- Pt2ZrIn [Fm-3m]: r2SCAN average Bader volume of Pt 22.0 Å^3, average Bader volume of Zr 12.8 Å^3, average Bader volume of In 15.6 Å^3
- VCaB₄ [No. 191]: r2SCAN mean atomic volume 9.6 Å3/atom
- CdMgS₂ [No. 123]: r2SCAN Vzz(Mg) 0.03 ×10²¹ V/m², η of the EFG at Mg 0.00, magnitude of the Mg quadrupole coupling constant 0.142 MHz, highest Mg NQR frequency 0.043 MHz, Vzz(Cd) 0.069 ×10²¹ V/m², η of the EFG at Cd 0.00
- ScBiCa₂O₆ [No. 14]: r2SCAN stiffness matrix element C11 237 GPa, stiffness matrix element C12 107 GPa, stiffness matrix element C13 84.2 GPa, stiffness matrix element C22 276 GPa, stiffness matrix element C23 84.5 GPa, stiffness matrix element C33 252 GPa
- SnInTlCl₆ [No. 149]: r²SCAN+rVV10 dNN(In–Cl) 2.53 Å, dNN(Sn–Cl) 2.84 Å, dNN(Tl–Cl) 3.16 Å
- Zn₂Pd₂La [No. 139]: r2SCAN CIE 1976 lightness 76, a* coordinate in CIELAB color space 3, b* (CIELAB color) 1, CIELAB chroma C* 3
- CuSr₂S₃ [No. 71]: r2SCAN abs. cross section per particle volume (small sphere in water, 400–700 nm) 4.4 μm²/μm³, abs. cross section per particle volume (small sphere in water, 700–1350 nm) 12 μm²/μm³
- InFeSc₄ [No. 15]: r2SCAN (remark: elastically unstable) stiffness matrix element C46 18.0 GPa